Calculated properties

TaInB4 (space group Pmmm)
functional: r2SCAN+SOC
remark: doubtful: it includes the strain energy of another functional's geometry
formation energy per atom: 0.14 eV/atom

MnCoSn2 (space group P6/mmm, #191)
functional: MACE-MPA-0 (machine-learned potential)
formation energy per atom: -0.08 eV/atom